Relaxed structures from a DFT study of Ga on As's site next to interstitial H in GaAs (F-43m)

They can include metastable forms, forms that only their symmetry keeps from distorting, and reference structures, such as a clean host or a free molecule. Many lattices were held, and may come from another functional. Learned potentials proposed many of the starting structures, and made any amorphous part.

A supercell with the defect (107 As, 109 Ga and 1 H atoms, charge -1), relaxed in r2SCAN:
217
Lattice="0 0 -17.0037 17.0042 0 0 0 -17.0043 0" pbc="T T T"
Ga 5.655 -16.998 -17.001
Ga 11.335 -17.001 -17.001
Ga 8.502 -14.167 -17
Ga 14.172 -8.505 -17.001
Ga 0.009 -5.657 -16.999
Ga 11.329 -5.671 -17.002
Ga 2.857 -2.765 -16.981
Ga 14.162 -2.828 -16.993
As 1.391 -15.588 -15.585
As 7.087 -15.585 -15.587
As 12.75 -15.583 -15.584
As 4.247 -12.759 -15.591
As 15.586 -12.752 -15.583
As 9.92 -12.75 -15.585
As 1.417 -9.919 -15.588
As 7.083 -9.919 -15.587
As 12.753 -9.92 -15.585
As 4.25 -7.08 -15.587
As 9.915 -7.088 -15.586
As 15.588 -7.083 -15.588
As 7.083 -4.251 -15.586
As 12.747 -4.255 -15.585
As 1.434 -4.245 -15.588
As 9.917 -1.417 -15.587
As 15.552 -1.411 -15.561
As 4.308 -1.42 -15.529
Ga 2.837 -16.998 -14.183
Ga 8.503 -17 -14.168
Ga 0.013 -14.169 -14.168
Ga 5.667 -14.171 -14.171
Ga 11.336 -14.17 -14.169
Ga 2.836 -11.34 -14.173
Ga 8.5 -11.336 -14.17
Ga 14.173 -11.336 -14.169
Ga 0 -8.502 -14.169
Ga 5.664 -8.5 -14.174
Ga 11.336 -8.502 -14.17
Ga 2.819 -5.666 -14.172
Ga 8.499 -5.667 -14.173
Ga 14.172 -5.667 -14.169
Ga 11.332 -2.835 -14.168
Ga 17.002 -2.837 -14.185
Ga 14.151 -0.006 -14.155
Ga 5.704 -2.824 -14.134
As 4.25 -15.585 -12.751
As 9.921 -15.585 -12.751
As 15.586 -15.587 -12.755
As 7.084 -12.752 -12.753
As 12.754 -12.753 -12.752
As 4.251 -9.919 -12.755
As 9.918 -9.919 -12.753
As 15.586 -9.918 -12.752
As 7.084 -7.085 -12.754
As 12.753 -7.085 -12.753
As 4.252 -4.251 -12.755
As 9.917 -4.253 -12.752
As 15.587 -4.25 -12.753
As 1.416 -1.416 -12.762
As 1.417 -12.748 -12.748
As 1.417 -7.089 -12.748
As 7.115 -1.412 -12.723
As 12.739 -1.419 -12.742
Ga 5.67 -17 -11.334
Ga 2.837 -14.167 -11.336
Ga 8.501 -14.17 -11.337
Ga 14.173 -14.173 -11.337
Ga 0.002 -11.336 -11.337
Ga 5.667 -11.336 -11.338
Ga 11.337 -11.337 -11.336
Ga 2.831 -8.504 -11.338
Ga 8.501 -8.501 -11.337
Ga 14.17 -8.501 -11.336
Ga 5.664 -5.667 -11.339
Ga 11.336 -5.668 -11.337
Ga 17.002 -5.669 -11.338
Ga 2.833 -2.831 -11.343
Ga 8.518 -2.835 -11.32
Ga 14.17 -2.835 -11.337
Ga 0.002 -0.002 -11.343
Ga 11.332 -0.001 -11.33
As 1.417 -15.587 -9.921
As 7.087 -15.585 -9.917
As 12.753 -15.587 -9.918
As 9.919 -12.753 -9.919
As 15.587 -12.753 -9.92
As 4.252 -12.75 -9.918
As 1.417 -9.921 -9.926
As 7.085 -9.919 -9.919
As 12.753 -9.919 -9.919
As 4.252 -7.088 -9.922
As 9.919 -7.085 -9.919
As 15.585 -7.085 -9.918
As 1.417 -4.251 -9.921
As 7.086 -4.253 -9.92
As 12.752 -4.251 -9.919
As 4.251 -1.417 -9.921
As 9.928 -1.417 -9.91
As 15.587 -1.417 -9.921
Ga 2.837 -17.001 -8.503
Ga 0.001 -14.17 -8.503
Ga 5.668 -14.17 -8.502
Ga 11.337 -14.172 -8.501
Ga 2.833 -11.33 -8.507
Ga 8.501 -11.337 -8.501
Ga 14.17 -11.339 -8.502
Ga 5.668 -8.502 -8.502
Ga 11.336 -8.502 -8.502
Ga 17 -8.517 -8.516
Ga 2.836 -5.671 -8.509
Ga 8.501 -5.668 -8.502
Ga 14.168 -5.666 -8.502
Ga 0.001 -2.834 -8.504
Ga 5.67 -2.835 -8.506
Ga 11.342 -2.834 -8.496
Ga 8.508 -0.001 -8.505
Ga 14.173 0.001 -8.501
As 4.253 -15.583 -7.087
As 9.92 -15.587 -7.085
As 15.589 -15.588 -7.083
As 7.085 -12.753 -7.084
As 12.753 -12.755 -7.085
As 1.417 -12.741 -7.097
As 4.253 -9.92 -7.085
As 9.919 -9.919 -7.085
As 15.585 -9.922 -7.087
As 1.422 -7.114 -7.113
As 7.085 -7.085 -7.085
As 12.753 -7.086 -7.085
As 4.252 -4.255 -7.091
As 9.919 -4.251 -7.086
As 15.586 -4.251 -7.086
As 1.418 -1.416 -7.088
As 7.096 -1.419 -7.098
As 12.756 -1.416 -7.082
Ga 0.031 -16.981 -5.664
Ga 2.832 -14.151 -5.684
Ga 8.501 -14.173 -5.665
Ga 14.173 -14.169 -5.665
Ga -0.001 -11.338 -5.668
Ga 5.669 -11.336 -5.665
Ga 11.336 -11.339 -5.668
Ga 2.837 -8.505 -5.666
Ga 8.502 -8.501 -5.668
Ga 14.169 -8.506 -5.669
Ga 0 -5.711 -5.713
Ga 5.669 -5.667 -5.666
Ga 11.336 -5.666 -5.67
Ga 2.844 -2.829 -5.676
Ga 8.501 -2.835 -5.668
Ga 14.176 -2.825 -5.662
Ga 5.682 -0.006 -5.686
Ga 11.337 0.001 -5.665
As 1.445 -15.558 -4.269
As 7.083 -15.587 -4.252
As 4.255 -12.752 -4.252
As 9.918 -12.753 -4.252
As 1.417 -9.92 -4.251
As 7.086 -9.918 -4.252
As 12.751 -9.921 -4.253
As 9.92 -7.085 -4.253
As 15.583 -7.09 -4.255
As 1.418 -4.31 -4.321
As 7.085 -4.25 -4.251
As 12.752 -4.251 -4.252
As 4.276 -1.411 -4.286
As 9.917 -1.417 -4.251
As 12.754 -15.588 -4.249
As 15.589 -12.754 -4.249
As 4.25 -7.083 -4.25
As 15.59 -1.391 -4.248
Ga 16.871 -3.005 -2.967
Ga 2.82 -0.039 -2.862
Ga 14.174 -16.981 -2.803
Ga 0.001 -14.186 -2.833
Ga 5.67 -14.169 -2.821
Ga 11.335 -14.169 -2.833
Ga 2.833 -11.342 -2.832
Ga 8.501 -11.336 -2.832
Ga 14.17 -11.337 -2.835
Ga 0 -8.502 -2.834
Ga 5.669 -8.502 -2.834
Ga 11.323 -8.516 -2.838
Ga 2.838 -5.657 -2.825
Ga 8.5 -5.669 -2.836
Ga 14.126 -5.709 -2.834
Ga 5.653 -2.837 -2.836
Ga 11.334 -2.834 -2.833
Ga 8.495 -0.002 -2.832
H 0.996 -2.681 -1.841
As 4.253 -15.587 -1.443
As 9.917 -15.587 -1.417
As 15.568 -15.558 -1.389
As 1.417 -12.759 -1.416
As 7.09 -12.747 -1.417
As 12.741 -12.741 -1.417
As 4.25 -9.919 -1.417
As 9.913 -9.921 -1.417
As 15.587 -9.92 -1.417
As 1.415 -7.083 -1.419
As 7.089 -7.089 -1.417
As 12.726 -7.113 -1.412
As 9.916 -4.251 -1.417
As 15.517 -4.309 -1.416
As 4.25 -4.245 -1.4
As 7.076 -1.416 -1.418
As 12.75 -1.416 -1.416
Ga 1.575 -1.226 -1.258
Ga 2.831 -14.197 -0.002
Ga 14.154 -14.151 -0.002
Ga 0.002 -11.342 -0.001
Ga 5.665 -11.34 0.002
Ga 11.331 -11.33 -0.001
Ga 2.835 -8.498 0.001
Ga 8.499 -8.504 -0.003
Ga 5.666 -5.666 -0.015
Ga 8.494 -2.831 -0.001
Ga 16.975 -0.039 -0.014
